When germanium incorporated on the nickel sublattice (GeNi) in NiPdPtFe in Pmmm, #47 (Ge doping level: 25%) is calculated with PBE, the density of electronic states g(E) within roughly 0.4 eV on either side of the Fermi level is 0.964 states/eV per atom, the degree of spin polarisation around EF is -62.46 %, the M_tot per cell is 17.27 Bohr magnetons and the maximum local spin moment is 3.182 Bohr magnetons.
We ran RPBE on the (001) chromium metal surface in Im-3m, #229 (10.0 Å slab) (remark: doubtful) and found that its density of electronic states g(E) within roughly 0.2 eV on either side of the Fermi level is 1.298 states/eV per atom.
When the (10-10) lithium hexafluorohafnate surface in P-31m, #162 (4.3 Å slab) is calculated with PBEsol, the CBM depth below vacuum is 1.23 eV.
We ran rVV10 on indium incorporated on the germanium sublattice (InGe) (site 2 of 3) in Ge3BrI5 in P3m1, #156 (In doping level: 8.33%) (remark: doubtful: the moment doesn't fit the electron count, so bands are partly filled on this k-mesh) and found that its M_tot per cell is 0.556 Bohr magnetons and its maximum local spin moment is 0.147 Bohr magnetons.
We ran PBEsol on the (10-10) NiAs-type titanium(II) sulfide surface (13.8 Å slab) (remark: doubtful: it includes the strain energy of another functional's geometry) and found that its E_surf is 1.34 J/m2.
We ran r2SCAN on the (110) Mg2SSe surface in P4/mmm, #123 (5.3 Å slab) and found that its mean distance to the closest neighbouring atom is 2.575 angstrom, its film thickness t from the outermost nuclear positions is 3.119 angstrom and its separation of the closest pair of atoms is 2.475 angstrom.
We ran PBE on NiAs-type molybdenum mononitride in P63/mmc, #194 and found that its density of electronic states g(E) within roughly 0.2 eV on either side of the Fermi level is 0.787 states/eV per atom and its average Fermi velocity is 3.721 10⁵ m/s.
We ran PBE+D3(BJ) on BiSbTe3 in P2/m, #10 and found that its average nearest-neighbor distance around Bi (CN = 6) is 3.140 angstrom and its average nearest-neighbor distance around Sb (CN = 6) is 3.087 angstrom.
When the (110) TiGeSi surface in F222, #22 (6.3 Å slab) is calculated with PET-OMat-S (machine-learned potential), the E_surf is 1.47 J/m2.
We ran PBEsol on K5Cl3Br2 in Immm, #71 and found that its bulk modulus K is 18 GPa.
We ran PET-OMAD-S (machine-learned potential) on In4Ca4Sb3As in R3m, #160 and found that its E_form is -0.58 eV per atom.
When nitrogen incorporated on the oxygen sublattice (NO) (site 2 of 4) in Zn2CdO3 in R3, #146 (N doping level: 4.17%) is calculated with r2SCAN, the lattice constant a is 5.813 angstrom, the c-axis lattice parameter is 16.29 angstrom, the doped-site bond distance d_avg, averaged over the 4 nearest neighbours is 1.978 angstrom and the change in average atomic volume is -0.167 %.
We ran revPBE on a film, in (0001) orientation, of SnMg3 (approximately 10 Å thick, with In on the outermost Mg sites) and found that its vacuum work function is 3.78 eV.
When strontium incorporated on the thorium sublattice (SrTh) in Pt2Th in Fd-3m, #227 (1 of 8 replaced) is calculated with r2SCAN, the density of electronic states g(E) within roughly 0.4 eV on either side of the Fermi level is 0.642 states/eV per atom.
When the (11-20) GaCuSTe surface in R3m, #160 (4.0 Å slab) is calculated with PBEsol, the CBM depth below vacuum is 3.72 eV.
We ran PBE on Ag3Au in P63/mmc, #194 (remark: doubtful) and found that its density of electronic states g(E) within roughly 0.4 eV on either side of the Fermi level is 0.233 states/eV per atom.
We ran SevenNet-0 (machine-learned potential) on the (010) surface of VPtNi in Imm2 (7.3 Å film) and found that its E_surf is 2.15 J/m2.
When the (0001) yttrium(III) oxide surface in R-3c, #167 (5.0 Å slab) is calculated with PBEsol, the mean distance to the closest neighbouring atom is 2.096 angstrom, the film thickness t from the outermost nuclear positions is 3.697 angstrom and the separation of the closest pair of atoms is 2.057 angstrom.
We ran LDA on the (001) fcc elemental silver surface (6.1 Å slab) (remark: doubtful: it includes the strain energy of another functional's geometry) and found that its E_surf is 1.31 J/m2. In experiments on Ag (Fm-3m), the mean surface energy is 1.14 J/m² (crystal-vapor).
When neutral antisite tantalum on the tungsten sublattice (TaW) in W2TaN3 in P-6m2, #187 (simulation box of 24 atoms) is calculated with r2SCAN, the density of electronic states g(E) within roughly 0.4 eV on either side of the Fermi level is 0.407 states/eV per atom.
When Ca4OF6 in P42/nmc, #137 is calculated with PBEsol (remark: doubtful), the hole conductivity effective mass (directional harmonic mean) is 9.181 m₀.
When antimony incorporated on the germanium sublattice (SbGe) (next to 6 Te) in SnGe2SeTe2 in P3m1, #156 (1 of 8 replaced) is calculated with r2SCAN (remark: doubtful: it includes the strain energy of another functional's geometry), the energy of substitution is 0.71 eV.
When the (10-10) ReNbSi surface in P-62m, #189 (17.7 Å slab) is calculated with PBE (remark: doubtful: it includes the strain energy of another functional's geometry), the E_surf is 2.56 J/m2.
When a 2D slab of GaInTe2 in P63mc, #186 (2 layers thick) is calculated with HSE06@PBE, the theoretical minimum direct band gap is 1.502 eV.
We ran PW91 on the (110) AlCoRuNb surface in P4mm, #99 (8.7 Å slab) (remark: doubtful: it includes the strain energy of another functional's geometry) and found that its E_surf is 1.67 J/m2.
We ran PBE on a neutral scandium vacancy (VSc) (site 2 of 2) in AlIn2Sc2N5 in Imm2, #44 (supercell size: 30 atoms, reference: pure elements) (remark: doubtful: it includes the strain energy of another functional's geometry) and found that its formation enthalpy is 8.54 eV.
When magnesium incorporated on the bismuth sublattice (MgBi) in Bi3La4 in I-43d, #220 (Mg doping level: 8.33%) is calculated with PBE, the lattice constant a is 9.891 angstrom, the doped-site bond distance d_avg, averaged over the 8 nearest neighbours is 3.481 angstrom and the change in average atomic volume is 0.131 %.
When the (111) L12 FeNi3 surface (6.0 Å slab) is calculated with LDA, the vacuum work function is 5.11 eV.
When WMoTa4C2N4 in Cm, #8 is calculated with r2SCAN, the E_form is -0.78 eV per atom.
We ran LDA on the (11-20) surface of GaAl4Sb5 in R3m (4.4 Å film) and found that its theoretical minimum direct band gap is 1.480 eV. As measured, Al0.8Ga0.2Sb (alloy, F-43m) has a band gap of 1.49 eV (300 K, cast ingot, p-type 8.6e17 to 2.8e18 cm-3, optical).
When a film, in (0001) orientation, of yttrium (approximately 11 Å thick) is calculated with PBE, the vacuum work function is 3.27 eV.
When NbTa4C5 in R-3m, #166 is calculated with LDA, the density of electronic states g(E) within roughly 0.4 eV on either side of the Fermi level is 0.322 states/eV per atom.